Formula, Symmetry, System, Method, Remark, Result
diamond cubic elemental silicon, Fd-3m, "rhodium interstitial (Rhᵢ), charge-state-specific ground-state geometry", HSE, -, "change in defect formation energy at -1.5% volumetric strain under hydrostatic deformation, charge state 0 38 meV; change in defect formation energy at +1.5% volumetric strain under hydrostatic deformation, charge state 0 -36 meV; formation energy shift for q = 0 under -2% in-plane biaxial strain on (001), energetically preferred orientation -33 meV; formation energy shift for q = 0 under +2% in-plane biaxial strain on (001), energetically preferred orientation -120 meV; change in defect formation energy at -1% strain under uniaxial stress along [110] for charge state 0, most favorable orientation -17 meV; change in defect formation energy at +1% strain under uniaxial stress along [110] for charge state 0, most favorable orientation -26 meV"
"tetragonal P42/nmc phase of Hf₀.₅Zr₀.₅O₂ with La (6.25% of cation sites) and Ge (3.12% of cation sites), charge-balanced by vacancies on 1.56% of the O sublattice", -, "zero pressure, one Zr₁₅Hf₁₄La₂GeO₆₃ SQS", HSE, not checked against measurements, "pseudocubic lattice parameter, shortest axis 5.111 Å; b_pc (a_pc ≤ b_pc ≤ c_pc) 5.113 Å; longest pseudocubic lattice parameter 5.194 Å"
clean W(110), -, "full inhibitor layer of pinacolborane (bound by HBpin → BC6H12O2* + ½ H2), surface cell area 1.48 nm², 2.7 molecules nm⁻²", r2SCAN+rVV10, this form may be reached only by further steps, "mean interatomic distance of the B-W bonds to the surface 2.34 Å; mean interatomic distance of the O-W bonds to the surface 2.27 Å; mean interatomic distance of the C-W bonds to the surface 2.39 Å; mean Bader (QTAIM) charge of a molecule's largest adsorbed fragment -1.29 e; supercell dipole moment change from the uninhibited surface, positive when the positive end points to the vacuum 2.02 e Å"
Cu2O(100) with 5.6 bridging OH per nm² (a model of copper's native oxide), -, "reaction butanal → C4H7O* + H* (as an enolate), 1.43 nm² cell", r2SCAN+rVV10, -, d_TS(H–O) of the bond formed in the reaction 1.02 Å; d_TS(O–Cu) of the bond formed in the reaction 2.02 Å; d_TS(C–H) of the bond cleaved in the reaction 1.83 Å; minimum possible magnitude of the transition state's imaginary frequency 114 1/cm
"transition state 3 of the GeH₃-SnH₃ + HF₂⁻ reaction in water (Ge–Sn scission pathway, cluster model of GeSn)", -, "3 further explicit waters, etchant at 1 mol/L, direct path with no adduct; at this point: H transfer", ωB97M-V/SMD//B3LYP-D4, -, IAO charge on the central Ge atom 0.85 e; charge of the departing Sn atom in the intrinsic atomic orbital basis 0.10 e
"Na and Ga co-doped wurtzite ZnO (8.33% and 8.33% of cation sites, respectively)", -, "σ = 0, monodomain, single SQS configuration, Zn₄₀Na₄Ga₄O₄₈", DFT-LDA, not checked against measurements, "e33 1.38 C m⁻²; e31 -0.61 C m⁻²; e15 -0.50 C m⁻²; thin-film piezoelectric stress constant e31,f (clamped) -1.37 C m⁻²"
"vacancy-compensated Sm-doped Pca2₁ HfO₂, Sm on 12.5% of cation sites and vacancies on 3.12% of O sites", -, "zero pressure, one Hf₂₈Sm₄O₆₂ SQS", DFT-LDA, -, "mean static k value at fixed strain 22.7; κ along the long axis a (static, fixed strain) 20.1; static dielectric tensor component ε_22 at constant strain 23.4; static dielectric tensor component ε_33 at fixed strain, with 3 along the polar axis c 24.7"
atomic C adsorbed on Al/Ni-terminated NiAl(110), -, -, r2SCAN+rVV10//rev-vdW-DF2, the same calculation in rev-vdW-DF2 missed its lab check, ΔE_form (ref. CH₄(g) and H₂(g)) 2.08 eV
reactant complex of the gas-phase reaction HfCp2Cl2 + HOSiH2OSiH2OH → Hf(OSiH2OSiH2OH)Cp2Cl + HCl, -, singlet; second reactant: a molecular model of a pair of neighbouring silanols; surface modeled: silica, PW6B95-D3(BJ)//ωB97X-D3(BJ), not checked against measurements, relative enthalpy at 298 K (vs. separated reactants) -47.3 kJ/mol
titanium–yttrium neutral-atom pair in isolation, -, "energies in the center-of-mass system, collision at zero impact parameter, lowest state found", scalar-relativistic ωB97M-V, not checked against measurements, closest-approach distance at 1000 eV 0.570 Å; closest-approach distance at 3000 eV 0.3914 Å
a-SiO₂ slab with 4.1 surface OH per nm², -, "reaction O-H* + Ta(NMe2)5 → O-Ta(NMe2)4* + HNMe2 (Ta(NMe2)5 = pentakis(dimethylamido)tantalum) at a full inhibitor layer of (dimethylamino)trimethylsilane (bound by SiMe3(NMe2) + H* → SiC3H9* + C2H7N; 2.8 per nm²), 1.45 nm² supercell, gas pressure 10 Pa", transition-state theory on HSE06-D3(BJ)//r2SCAN+rVV10, not checked against measurements; a higher saddle may lie on the way; one patch of a glass that a learned potential made; the slab has a lower form; with estimated vibrations, Arrhenius activation energy of the reaction from the adsorbed state at 250 °C 3.23 eV; base-10 logarithm of the unimolecular rate constant from the adsorbed state in s⁻¹ at 250 °C -18.4; log10 of the reaction probability at 250 °C -35.1
intermediate formed during F⁻-induced Ge–Sn scission of the GeSn model cluster GeH₂(OH)-SnH₃ in water, -, "3 further explicit waters, etchant at 1 mol/L, direct path with no adduct; at this point: with the bond broken and a new group on the center", ωB97M-V/SMD//B3LYP-D4, -, Ge-Sn Wiberg bond order (bond to the leaving group) 0.10; IAO charge on the central Ge atom 1.13 e; charge of the departing Sn atom in the intrinsic atomic orbital basis 0.02 e; bond order (Wiberg) of the new Ge–F linkage 0.48
reaction between surface-bound SiCH₃ and H that leaves CH₄ and Si adsorbed on an IrSi(011) surface terminated by silicon (Miller indices for b < a < c), -, -, optB88-vdW//rev-vdW-DF2, not checked against measurements, ΔE_rxn (species adsorbed separately) 0.26 eV
yttrium–tungsten neutral-atom pair in isolation, -, "lowest electronic state found, relative to the separated-atom limit", scalar-relativistic PBE0, not checked against measurements, two-body interaction energy at 0.8 Å separation 593.7 eV; two-body interaction energy at 0.9 Å separation 361.7 eV; two-body interaction energy at 1 Å separation 222.7 eV
hydroxyl-covered monoclinic HfO₂(-111) with OH densities of 2.3 nm⁻² (terminal) and 2.3 nm⁻² (bridging), -, "C atom (bonded to 3 H and C) of intact adsorbed Si(nPr)(OMe)3, surface coverage 0.76 nm⁻²", HSE06 ΔSCF on r2SCAN+rVV10 geometries, "its lab check passed, but had no case like this", C 1s XPS peak position on a binding-energy scale zeroed at the adsorbate-free surface's vacuum level and calibrated with one measured line 289.83 eV
clean Co(0001), -, "surface Co atom (bonded to 9 Co, and to Cl of the adsorbate; 0.1 Å above the adsorbate-free surface's top heavy atom; one of 6 alike) beside reacted Cl2 (split into 2 × Cl (on Co)), surface coverage 1.19 nm⁻²", PBEsol ΔSCF on r2SCAN+rVV10 geometries, "its calibration, in a metal, may not carry over; other products may be lower; about the mean of a spin-split line", "Co 2p3/2 binding energy (referenced to the Fermi level, calibrated to one measured line) 778.14 eV"